SrZn2InGa (space group I4mm); PET-MAD-S 1.6 (machine-learned potential); formation energy per atom -0.4 eV/atom
rhombohedral LaNiO$_{3}$; DFT (PBEsol); formation energy per atom -2.3 eV/atom
Cu2STe (space group P-4m2); DFT (LDA) (remark: doubtful: it includes the strain energy of another functional's geometry); formation energy per atom -0.2 eV/atom
Mg$_{4}$ZnS$_{3}$Se$_{2}$ (space group R3m); DFT (r2SCAN); formation energy per atom -1.5 eV/atom